DFT results

| Crystal | System | Functional | Remark | Result |
|---|---|---|---|---|
| hexagonal La2O3 with a bare (0001) surface | surface O atom (bonded to 4 La; 0.9 Å below the adsorbate-free surface's top heavy atom; one of 3 alike) beside reacted hexafluorobutadiene (split into 3 × F (on La) and C4F3 (on La and O)), surface coverage 0.83 nm⁻² | HSE06 ΔSCF on r²SCAN+rVV10 geometries | its lab check passed, but had no case like this; other products may be lower; a little less sure, as it converged slowly | core-level O 1s binding energy (from the vacuum level of the adsorbate-free surface, calibrated to one measured line) 533.20 eV |
| non-crystalline HfO2 carrying 6.7 OH per nm² of surface | O atom (in CH4AlO; bonded to H and Al, and to Hf of the surface; accepting an H bond from O, donating an H bond to O) of the adsorbed product of the step O-AlMe2* + H2O → O-AlMe(OH)* + CH4 (earlier: AlMe3 monomer binds at O-H and loses Me as CH4), surface coverage 0.84 nm⁻² | PBEsol ΔSCF on r²SCAN+rVV10 geometries | its lab check passed, but had no case like this; one small patch, and a learned potential made the glass; the product may have lower forms | core-level O 1s binding energy (from the vacuum level of the adsorbate-free surface, calibrated to one measured line) 536.47 eV; core-level O 1s binding-energy shift (relative to the substrate's own line) 1.96 eV |
| low-cristobalite SiO2 (101) facet terminated by single silanols at 4.9/nm² | O atom (in C13H17O4Zr; bonded to C and O; accepting an H bond from O; one of 2 alike) of the adsorbed product of the step O-Zr(MeCp)2(OMe)* + O3 → O-Zr(MeCp)(OMe)(MeCpO3)* (earlier: Zr(MeCp)2Me(OMe) binds at O-H and loses Me as CH4), surface coverage 0.61 nm⁻² | r²SCAN ΔSCF on r²SCAN+rVV10 geometries | its lab check passed, but had no case like this; the product may have lower forms; less sure, as electrons probably drifted into a level that the hole pulls down | core-level O 1s binding energy (from the vacuum level of the adsorbate-free surface, calibrated to one measured line) 539.30 eV; core-level O 1s binding-energy shift (relative to the substrate's own line) 1.33 eV; final-state (screening) part of the O 1s shift (relative to the substrate's own line) -0.91 eV |
| hydroxylated anatase TiO2(001) slab with 4.7 terminally bound OH per nm² of surface | surface O atom (bonded to Ti, and to Ti of the adsorbate; level with the adsorbate-free surface's top heavy atom; one of 2 alike) beside the adsorbed product of the step O-H* + O-TiI3* → (O)2TiI2* + HI (earlier: TiI4 binds at O-H and loses I as HI), surface coverage 0.78 nm⁻² | r²SCAN ΔSCF on r²SCAN+rVV10 geometries | its lab check passed, but had no case like this; the real surface's full reconstruction is left out; the product may have lower forms | core-level O 1s binding energy (from the vacuum level of the adsorbate-free surface, calibrated to one measured line) 535.96 eV; core-level O 1s binding-energy shift (relative to the substrate's own line) 0.30 eV; initial-state part of the O 1s shift (relative to the substrate's own line) 0.10 eV; final-state (screening) part of the O 1s shift (relative to the substrate's own line) 0.20 eV |
| bare β-Ga2O3(010) | surface O atom (bonded to 2 Ga, and to B of the adsorbate; level with the adsorbate-free surface's top heavy atom) beside reacted BCl3 (split into BCl2 (on Ga and O) and Cl (on Ga)), coverage 0.73 per nm² | r²SCAN ΔSCF on r²SCAN+rVV10 geometries | its lab check passed, but had no case like this; the surface is metastable, as it has a lower form; other products may be lower | core-level O 1s binding energy (from the vacuum level of the adsorbate-free surface, calibrated to one measured line) 537.90 eV; core-level O 1s binding-energy shift (relative to the substrate's own line) 1.55 eV; initial-state part of the O 1s shift (relative to the substrate's own line) 1.27 eV; final-state (screening) part of the O 1s shift (relative to the substrate's own line) 0.28 eV |
| bare amorphous Al2O3 | surface O atom (bonded to 2 Al, and to Al of the adsorbate; 0.3 Å below the adsorbate-free surface's top heavy atom) beside intact adsorbed AlCl3, coverage 0.90 per nm² | PBEsol ΔSCF on r²SCAN+rVV10 geometries | its lab check passed, but had no case like this; one small patch, and a learned potential made the glass; partly dissociated, with a bond stretched by over 18%; a bond of the surface opens | core-level O 1s binding energy (from the vacuum level of the adsorbate-free surface, calibrated to one measured line) 537.45 eV; core-level O 1s binding-energy shift (relative to the substrate's own line) 0.56 eV |
| ZrO2(-111) (monoclinic, hydroxylated, bridging OH at 4.5 nm⁻²) | surface O atom (bonded to 3 Zr, and to W of the adsorbate; 0.8 Å below the adsorbate-free surface's top heavy atom) beside intact adsorbed WF6, surface coverage 0.75 nm⁻² | PBEsol ΔSCF on r²SCAN+rVV10 geometries | its lab check passed, but had no case like this; a bond of the surface opens | core-level O 1s binding energy (from the vacuum level of the adsorbate-free surface, calibrated to one measured line) 535.65 eV; core-level O 1s binding-energy shift (relative to the substrate's own line) 0.82 eV |
| dimerized Ge(100) (2×1) fully covered by OH/H pairs, one per dimer, with the OH groups in line along one side of the row | surface O atom (bonded to H, and to C of the adsorbate; donating an H bond to O; 0.7 Å above the adsorbate-free surface's top heavy atom) beside reacted hexafluoroacetylacetone (enol) (turned into C5H3F6O3 (with OH from the slab, on Ge)), surface coverage 0.78 nm⁻² | r²SCAN ΔSCF on r²SCAN+rVV10 geometries | its lab check passed, but had no case like this; other products may be lower | core-level O 1s binding energy (from the vacuum level of the adsorbate-free surface, calibrated to one measured line) 537.29 eV |
| bare TiN(111), ending in Ti | O atom (bonded to 3 Ti of the surface; one of 4 alike) of reacted RuO4 (split into Ru (on Ti) and 4 × O (on Ti)), coverage 1.08 per nm² | PBEsol ΔSCF on r²SCAN+rVV10 geometries | its lab check passed, but had no case like this; other products may be lower | core-level O 1s binding energy (from the Fermi level, calibrated to one measured line) 530.28 eV |
| pristine Cu(111) | O atom (in C5O5W; bonded to C; one of 5 alike) of the adsorbed product of the step W(CO)6 → W(CO)5* + CO*, surface coverage 1.14 nm⁻² | PBEsol ΔSCF on r²SCAN+rVV10 geometries | its lab check passed, but had no case like this; the product may have lower forms | core-level O 1s binding energy (from the Fermi level, calibrated to one measured line) 532.30 eV |
| Si(100)-(2×1), with one OH and one H on each dimer, and every OH on the same side of the row | O atom (in a molecule with no bond to the surface; bonded to C and Si; accepting 2 H bonds from O) of intact adsorbed SiMe3(OEt), coverage 0.85 per nm² | r²SCAN ΔSCF on r²SCAN+rVV10 geometries | its lab check passed, but had no case like this; the surface is metastable, as it has a lower form | core-level O 1s binding energy (from the vacuum level of the adsorbate-free surface, calibrated to one measured line) 537.48 eV |
| Ru(0001) with a quarter monolayer of atomic oxygen adsorbed at hcp hollows in a (2×2) arrangement | O atom (in C12H9Co2O6; bonded to C; O-C 1.18 Å) of reacted dicobalt hexacarbonyl tert-butylacetylene (split into C12H9Co2O6 (on O and Ru) and H (on Ru)), surface coverage 0.57 nm⁻² | r²SCAN ΔSCF on r²SCAN+rVV10 geometries | its lab check passed, but had no case like this; other products may be lower | core-level O 1s binding energy (from the Fermi level, calibrated to one measured line) 531.10 eV |
| non-crystalline Ta2O5 carrying 4.7 OH per nm² of surface | surface O atom (bonded to Ta, and to Si of the adsorbate; accepting an H bond from O; 1.2 Å below the adsorbate-free surface's top heavy atom) beside reacted SiCl4 (split into Cl3Si (on O) and Cl (with no bond to the surface)), surface coverage 0.79 nm⁻² | HSE06 ΔSCF on r²SCAN+rVV10 geometries | its lab check passed, but had no case like this; one small patch, and a learned potential made the glass; the surface is metastable, as it has a lower form; other products may be lower | core-level O 1s binding energy (from the vacuum level of the adsorbate-free surface, calibrated to one measured line) 535.67 eV; core-level O 1s binding-energy shift (relative to the substrate's own line) 0.35 eV |
| pristine Ag(111) | O atom (in OH; bonded to H, and to 3 Ag of the surface) of the adsorbed product of the step H2O → OH* + H* (H2O dissociates at a bond to H), surface coverage 0.87 nm⁻² | RPBE ΔSCF on r²SCAN+rVV10 geometries | the product may have lower forms | core-level O 1s binding energy (from the Fermi level, calibrated to one measured line) 530.17 eV |
| β-Si3N4(0001) with 6.0 NH2 and 6.0 NH per nm² | O atom (in C2CoNO3; bonded to C; one of 2 alike) of the adsorbed product of the step Co(CO)3(NO) → Co(CO)2(NO)* + CO, coverage 0.67 per nm² | r²SCAN ΔSCF on r²SCAN+rVV10 geometries | its lab check passed, but had no case like this; the product may have lower forms; less sure, as electrons probably drifted into a level that the hole pulls down | core-level O 1s binding energy (from the vacuum level of the adsorbate-free surface, calibrated to one measured line) 537.29 eV |
| bare wurtzite ZnO(10-10) | surface O atom (bonded to 3 Zn, and to Zr of the adsorbate; 0.1 Å above the adsorbate-free surface's top heavy atom; one of 2 alike) beside the adsorbed product of the step ZrCp(NMe2)3 → Zr(C5H5)(NMe2)2* + NMe2*, coverage 0.75 per nm² | PBEsol ΔSCF on r²SCAN+rVV10 geometries | its lab check passed, but had no case like this; the product may have lower forms | core-level O 1s binding energy (from the vacuum level of the adsorbate-free surface, calibrated to one measured line) 535.66 eV; core-level O 1s binding-energy shift (relative to the substrate's own line) 0.04 eV |